Simulation summary

When a single C atom inserted into amorphous WN (one amorphous cell, bottleneck saddle of the minimum-barrier percolation path, N 1.37 Å, W 2.01 Å, W 2.02 Å, W 2.32 Å nearby, zero-point energy excluded) is calculated with r2SCAN (remark: not checked against measurements; a lower path may have been missed; for H in metallic glasses such barriers are mostly above the measured ones; a learned potential made the glass), the activation energy of permeation (per atom, from diamond) is 3.64 eV.

When Ga_{Si}–S_{O} in quartz (SiO2) [#154] (charge +2, spin 1/2, about C1 symmetry, nucleus: S with 1 O at 1.58 Å and 1 Si at 2.35 Å, part of the defect and with the most spin) is calculated with r2SCAN on HSE06 geometries (remark: the isotropic part lacks core polarization), the isotropic ³³S hyperfine coupling a is 73.4 MHz and the axial ³³S hyperfine coupling b (A∥ = a + 2b) is 77.8 MHz.

We ran ωB97M-V/SMD//B3LYP-D4 on the aqueous cleavage of the W-O bond of WO2(OH)-OWO2OH (a cluster model of WO3) by H3PO4 (1 further explicit water, etchant at 1 mol/L, a path on which the metal first binds the new group) (remark: this method missed its lab check; the change with temperature is unreliable; the metal has fewer neighbors than in many solids, so may react far more easily than its film; the metal may hold too few waters; ωB97M-V's barriers on metals are below measured ones; forms with a further bridge, which can be much lower, were left out) and found that its Gibbs energy barrier at 80 °C (largest rise from the reactants or any minimum reached first) is 34.3 kJ/mol, its log10 of the Eyring rate per bond in s⁻¹ (80 °C, 1 mol/L of etchant) is 7.8, its Gibbs energy barrier at 160 °C (largest rise from the reactants or any minimum reached first) is 34.2 kJ/mol and its log10 of the Eyring rate per bond in s⁻¹ (160 °C, 1 mol/L of etchant) is 8.8.

We ran B2GP-PLYP-D3(BJ)//ωB97X-D3(BJ) on gaseous Co(CO)4 (name: tetracarbonylcobalt) (remark: not checked against measurements; the double hybrid and the other functionals disagree; spin-contaminated; this method's vertical and adiabatic electronic energies are in an impossible order, so at least one is poor) and found that its adiabatic electron affinity is 6.33 eV and its anion vertical detachment energy is 6.25 eV.

When the reaction Ir(hfac)(CO)2* → Ir(hfac)(CO)* + CO* on Ir(211) precovered with 7.7 NH per nm² (1.82 nm² cell, hfac: hexafluoroacetylacetonate) is calculated with optB88-vdW//rev-vdW-DF2 (remark: the same calculation in rev-vdW-DF2 missed its lab check on clean surfaces' barriers; it binds differently on the clean surface), the energy of the transition state less that on the clean surface, both relative to the gas is 2.39 eV.

We ran HSE06-D3(BJ) on the band of the bend of OH bonded to Si (mixed with the antisymmetric Si-N stretch of NH bonded to two Si; Si-O stretch of OH bonded to Si; the higher in wavenumber of 2 such; one mode per cell) at the reacting site after the step O-H* + HfCl4 → O-HfCl3* + HCl on β-Si3N4(0001) (OH: 6.0 nm⁻², NH: 6.0 nm⁻²) (simulation cell of 1.5 nm²) (remark: not checked against measurements; the product may have lower forms) and found that its infrared intensity (per cell, field normal to the surface) is 2.5 km/mol.

We ran RPBE on rescaled r2SCAN geometries on a free-standing 0.61 nm diameter [2-1-10] nanowire of hexagonal Ti [#194] (periodic cell containing 5 atoms) (remark: partly reconstructed from the ideal cut) and found that its largest atomic magnetic moment is 1.53 μB, its lowest atomic magnetic moment (negative if opposed to the largest) is -0.16 μB and its net sum of the atomic magnetic moments (per 5-atom cell) is 1.67 μB.

When the band of the symmetric C-H stretch of CH3 bonded to Si (3 modes per cell) at the reacting site after the step Ge-H* + SiMe3(NMe2) → Ge-SiMe3* + HNMe2 on (111) face of germanium with one hydrogen atom chemisorbed on each outermost atom (simulation cell of 1.2 nm²) is calculated with rev-vdW-DF2 (remark: not checked against measurements; the product may have lower forms), the infrared intensity (per cell, field normal to the surface) is 11 km/mol.

We ran r2SCAN on an O atom (bonded to 3 Ga; 3.35 Å from the defect) at interstitial H (charge +1; as a hydroxyl; nearest metals Ga at 2.5 Å, Ga at 2.6 Å, Ga at 2.8 Å, Ga at 2.9 Å and In at 3.1 Å) in amorphous InGaO_x (In/Ga = 1/2) (remark: not checked against measurements; a learned potential made the glass; includes a lasting rearrangement of the glass; without the cell's charged background, about 0.2 eV higher per unit of positive charge; with the core hole its sign may differ) and found that its initial-state O 1s binding-energy shift (relative to its element's mean in the defect-free film) is 0.29 eV and its initial-state O 1s binding-energy shift (relative to the same atom without the defect) is -0.04 eV.

When the third intermediate in the aqueous cleavage of the Si-O bond of SiF3-OHf(OH)3 (a cluster model of a silicate of Hf) by HF2⁻ (3 further explicit waters, etchant at 1 mol/L, associative path; at this point: adduct) is calculated with ωB97M-V/SMD//B3LYP-D4, the Si-O Wiberg bond order (bond to the leaving group) is 0.47, the intrinsic atomic orbital charge on the central Si is 1.99 e and the intrinsic atomic orbital charge on the leaving O is -0.82 e.

When inward migration of O at the mixed Si/Ti-terminated (131) surface of C54-TiSi2 (axes a < b < c, the most weakly bound atom of an adsorbed layer of 5.4 O atoms/nm² (4 per cell), with the others left on the surface, from its most stable site up to 2.15 Å deep to that 2.15 to 4.3 Å deep) is calculated with r2SCAN+rVV10 + harmonic transition-state theory on rescaled rev-vdW-DF2 geometries and vibrations (remark: not checked against measurements; metastable, as a structure with another adatom moved lies lower), the log10 of the rate constant in s⁻¹ (200 °C) is 3.3, the log10 of the rate constant in s⁻¹ (300 °C) is 5.0 and the log10 of the rate constant in s⁻¹ (400 °C) is 6.1.

When Mo(NH)(PF3)4* → Mo(PF3)4* + NH* on the Mo/N-terminated β-Mo2N(001) surface is calculated with rev-vdW-DF2 (remark: this method missed its lab check; a bond is so stretched that an adsorbate may be little more than its pieces; further bonds break past the saddle), the activation barrier from the adsorbed reactant is 0.46 eV.

When polar Pca2₁ HfO2 with anion-site N at 3.12% and charge-compensating O vacancies at 1.56% of the O sites ((001) film at -2% biaxial strain, Hf32O61N2 cell, lowest unconstrained path found for polarization reversal in 32 formula units) is calculated with PBEsol (remark: not checked against measurements; the path passes a structure below both polar states), the switching barrier is 39.8 meV per formula unit.

We ran PBE0-D3(BJ)//ωB97X-D3(BJ) on the gas-phase reaction WH(O)F3 + H2 → WH2(O)F2 + HF (remark: the same calculation in ωB97M-V missed its lab check on transition metals' reaction enthalpies) and found that its reaction enthalpy at 298 K is 99.8 kJ/mol.

We ran r2SCAN-D4/SMD//B3LYP-D4 on the aqueous reaction HF + GeH(OH)(SiH3)2 → H2O + GeHF(SiH3)2 (undissociated molecules at 1 mol/L in pure water, no explicit solvent) (remark: checked against only a few measurements; the continuum hydrates HF too weakly) and found that its Gibbs energy of reaction at 25 °C is -31.7 kJ/mol.

We ran harmonic transition-state theory on RPBE//rev-vdW-DF2 on H* + Ni(CH2CHCH2)2* → CH3CHCH2* + Ni(CH2CHCH2)* on Al-terminated Ni2Al3(10-11) (remark: a lower path, on which other bonds change too, may exist; an earlier saddle may be higher) and found that its log10 of the forward rate constant in s⁻¹ (200 °C, per site at unit coverages) is -1.3, its log10 of the forward rate constant in s⁻¹ (300 °C, per site at unit coverages) is 1.2, its log10 of the forward rate constant in s⁻¹ (400 °C, per site at unit coverages) is 2.9 and its log10 of the backward rate constant in s⁻¹ (300 °C, per site at unit coverages) is -6.4.